| Formula | Space group | Theory | Result |
|---|---|---|---|
| tetragonal Ti4MoIr5 | P4/mmm | r²SCAN | absorption cross section per unit volume of a small sphere in water from 400 to 700 nm 7.6 μm²/μm³; absorption cross section per unit volume of a small sphere in water from 700 to 1350 nm 5.2 μm²/μm³ |
| hexagonal LaTaB4 | P6/mmm | r²SCAN | B_0 205 GPa |